First-principles data

compound, space group, system, theory, remark, result
CsBe4As3, P4/mmm, -, r2SCAN, -, conduction-band effective mass 0.36 m_0
tetragonal FeCuGa2, No. 123, +1.2% axial strain in the [001] direction, LDA, doubtful: it relaxed to a cell whose proportions differ from the given one's by over 8%, magnetization M 0.00 μ_B/atom
Ba2MgF6, I4/mmm, -, HSE06, -, theoretical band-gap energy 9.08 eV
CoRu2Ni2, I4mm, -, HSE06, doubtful: it includes the strain energy of another functional's geometry, formation energy 0.15 eV atom⁻¹
rhombohedral Fe3NiSi4, No. 146, under 2.5 GPa, PBEsol+DMFT, -, largest persistent d-electron local moment in the paramagnet 0.398 μB; largest instantaneous d-shell moment m_inst 1.638 μB; effective mass enhancement 1.526
tetragonal Cu4IrNiAl6, No. 99, -, SevenNet-l3i5 (machine-learned potential), -, G_VRH 22.69 GPa; E_VRH 63.75 GPa; elastic constant C11 148.9 GPa; elastic constant C12 118.5 GPa; elastic constant C13 116.1 GPa; elastic constant C33 107.9 GPa
tetragonal Pd6SiSb, No. 123, -, MACE-MPA-0 (machine-learned potential), -, G_VRH 45.84 GPa; E_VRH 125.3 GPa; elastic constant C11 194.9 GPa; elastic constant C12 143.4 GPa; elastic constant C13 129.2 GPa; elastic constant C33 215.5 GPa
InGa3PSb3, Amm2, -, r2SCAN, -, theoretical band-gap energy 0.28 eV